| crystal | space group | system | method | result |
|---|---|---|---|---|
| Zr2CN | R-3m | - | isotropic Eliashberg theory in r2SCAN | superconducting temperature by isotropic Eliashberg theory in r2SCAN, with any correction for spin-orbit coupling 2.4 K |
| KI3 | Pnma | (102) surface | r²SCAN | surface energy 0.10 J/m2 |
| Rb2Zn5As4 | Cmcm | - | r²SCAN | net moment 0.00 μB/atom |
| Ag2MgSiS4 | I-42m | - | r2SCAN+rVV10 | density 3.85 g/cm³; energy above competing phases 42 meV/atom; cohesive energy 3.91 eV/atom |
| In6ReO12 | R-3 | gap: HSE06 | Meep, on r2SCAN with the gap of HSE06 | mask's difference in best focus between two pitches 16.1 nm; contrast of the mask's dense lines 100 % |
| fluorite-type RaF2 | - | - | HSE06 | calculated band gap 7.90 eV |
| SbAs2S4 | P1 | - | r2SCAN+rVV10 | energy of formation -0.14 eV/atom |
| η-TiNi3 | P63/mmc | - | r²SCAN | density 8.18 g/cm³; energy above competing phases -98 meV/atom; cohesive energy 5.11 eV/atom; states at Fermi level 0.17 per eV per atom |